Simulation summary

CuGaS₂(110)/InGaSb₂(100) [zincblende (110)] interface | r²SCAN+rVV10 with HSE06 band edges | valence offset (film less substrate) -0.845 eV | conduction offset (film less substrate) 1.23 eV
Fm-3m HfO2(110) on F-43m InAs(110) | r²SCAN+rVV10 | work of separation 0.925 J/m² | shortest distance across 2.03 Å | interface dipole -1.31 eV
Si(111) with a NiTe₂(0001) overlayer | r²SCAN+rVV10 | shortest distance across 2.61 Å
amorphous HfO₂ covered by Ta₃Ir | r2SCAN meta-GGA (remark: a learned potential made the glass) | work function of the parted electrode 3.97 eV | unrelaxed work of separation 3.41 J/m²
HfRhZn (Cmcm) | r2SCAN meta-GGA | work of adhesion to MgO(001) by r2SCAN 0.62 J/m² | energy of the interface with MgO(001) by r2SCAN 2.30 J/m² | wetting ratio with MgO(001) by r2SCAN 0.17
ZnSiAs₂(100) with a BaO₂(001) overlayer | r²SCAN+rVV10 | work of separation 1.31 J/m² | shortest distance across 1.76 Å | interface dipole -1.79 eV
MgF₂(100) with a KSmS₂(10-14) overlayer | r²SCAN+rVV10 | work of separation 0.376 J/m² | shortest distance across 2.40 Å | interface dipole -0.791 eV
CuGaS₂(110) with a CsBr(110) overlayer | r²SCAN+rVV10 | work of separation 0.374 J/m² | shortest distance across 2.50 Å | interface dipole -2.14 eV